Within optB88-vdW//rev-vdW-DF2, the CH₃CH₂CH_ads → CH₃CH₂C_ads + H_ads step on the Ru/Si-terminated surface of CsCl-type RuSi(110) (remark: not checked against measurements) is found to have a reaction energy at infinite separation of the adsorbed species of -0.13 eV.

Within r2SCAN+rVV10//rev-vdW-DF2, the reaction Si(CH3)2(N(C(CH3)(NCH3))(CH3))* → Me-amd* + Si(CH3)2* on Ir(111) (Me-amd: N,N'-dimethylacetamidinate) (remark: not checked against measurements) is found to have a reaction energy at infinite separation of the adsorbed species of -0.45 eV.